Compound & Space group & System & Method & Remark & Result \\
\hline
BaScAs & P4/nmm & - & r²SCAN+SOC & - & density of states within about 0.2 eV of the Fermi level 0.830 states/eV per atom \\
ordered Hf$_{0.4}$Zr$_{0.6}$S$_{1.4}$Se$_{0.6}$ & - & Hf-site vanadium (next to 2 S and 4 Se) in a sheet, 1 in 4 & TASK & - & net spin moment of the cell 1 μB; largest spin moment on one atom 1.434 μB \\
Ti4Nb3 & P21/m & neutral Nb vacancy (site 1 of 3), 28-atom cell & r2SCAN & - & density of states within about 0.4 eV of the Fermi level 1.387 states/eV per atom \\
(1 1 0)-oriented tetragonal MoPdV$_{2}$ surface & P4/mmm & 6.5 Å film & PBEsol & - & density of states within about 0.2 eV of the Fermi level 1.014 states/eV per atom \\
Ba6NiCu & P-31c & - & r2SCAN & - & density of states within about 0.4 eV of the Fermi level 0.936 states/eV per atom \\
ordered W$_{0.5}$Mo$_{0.5}$ & - & thin (100)-oriented layer, about 8 Å thick, with Ru for the outermost Mo & PBEsol & - & work function 4.27 eV \\
(1 0 0)-oriented tetragonal GaI$_{5}$Rb$_{4}$ surface & I4 & 22.5 Å film & r2SCAN & - & mean distance to the nearest neighbour 3.423 Å; distance between the film's outermost nuclei 22.04 Å; shortest distance between two atoms 2.944 Å \\
monoclinic S$_{2}$Se$_{3}$SiY$_{6}$ & C2/m & - & PET-MAD-S 1.6 (machine-learned potential) & - & volume 23.3 Å³/atom \\
monoclinic BiIn$_{2}$LaTe$_{4}$ & P2/m & Cd$_\text{Bi}$ defect, 1 in 4 & PBEsol & - & substitution energy 0.04 eV \\
orthorhombic ordered Ca$_{2}$Si$_{0.5}$Ge$_{0.5}$O$_{4}$ & Cmmm & - & SevenNet-l3i5 (machine-learned potential) & - & formation energy -2.66 eV/atom \\
(10$\bar{1}$0)-oriented rhombohedral AsBa$_{2}$Pd$_{6}$Si surface & R$\bar{3}$m & 7.7 Å film & HSE06 & doubtful: it includes the strain energy of another functional's geometry & surface energy 0.94 J/m2 \\
triclinic Co$_{2}$Cu$_{2}$NiPt$_{3}$ & P$\bar{1}$ & - & PBEsol & - & lattice constant a 2.663 Å; lattice constant b 4.440 Å; lattice constant c 9.091 Å; density 14.64 g/cm³; mean distance to the nearest neighbour 2.520 Å; mean distance from Cu to its 12 nearest neighbours 2.657 Å \\